DFT results

## R1 phase of Au3Zn
r2SCAN results
shear elastic modulus: 31.5 GPa
elastic modulus: 88.0 GPa
Poisson coefficient: 0.40
ρ_calc: 16.4 g/cm³
bulk modulus under hydrostatic loading: 144 GPa
universal elastic anisotropy (AU): 0.49

## K5AuO2Se (P4/mmm)
r2SCAN+rVV10 results
basal-plane hole effective mass: 2.8 m0
mh* along c: 6.8 m0

## TlBi3F10 (Fm-3m)
r2SCAN results
effective mass of electrons: 0.97 m0

## LaNiPt2Al4 (R-3m)
r2SCAN results
mean atomic volume: 17.5 Å³ per atom